{"formula": "orthorhombic ordered Mg0.5Zn0.5", "sg": "Cmcm", "xc": "DFT-r2SCAN", "shear modulus [GPa]": 34.4, "Young's modulus E [GPa]": 86.1, "Poisson's ratio σ": 0.25, "ρ [g/cm³]": 4.20, "bulk modulus under hydrostatic loading [GPa]": 55.6, "universal anisotropy index (5G_V/G_R + K_V/K_R − 6)": 0.97}